amorphous InGaZnO4, In atom (neighbours O at 2.05, 2.06, 2.13 and 2.39 Å; H at 1.91 Å; nearest metal Zn at 3.17 Å; 1.86 Å from the defect) at an O vacancy holding one H (charge +1; as H on metal; the missing O was bonded to 3 In and 1 Ga; nearest metals In at 1.9 Å, In at 2.1 Å, Ga at 2.4 Å, In at 2.4 Å and Ga at 3.3 Å) | r2SCAN (remark: such values missed their lab check, which had only other elements; a learned potential made the glass; includes a lasting rearrangement of the glass) | ¹¹⁵In quadrupolar coupling constant C_Q 275 MHz | η (EFG) 0.76